First-principles data

| formula | space group | theory | result |
|---|---|---|---|
| Pt3 Sr4 | P4/mmm, No. 123 | r²SCAN | width of the energy window where the principal components of Re ε differ in sign 0.00 eV; C* 14; L* 78; CIELAB red–green component 5; b* value 13; plasma energy (minimum over polarisation directions) 1.70 eV |
| Cu4SI2 | C2 | r2SCAN+D4 | V/N 21.9 Å³/atom |
| NaHfOsH6 | F-43m | r²SCAN | net spin moment 0.09 μB/atom |
| N1 Sr2 | R-3m, No. 166 | r2SCAN, for the best-conducting or the mean polarisation | threshold energy for interband transitions to give ε″ = 1 (most conductive or averaged polarisation) 1.48 eV; energy of the lowest-lying plasmon mode for the most conducting or the mean polarization 1.24 eV |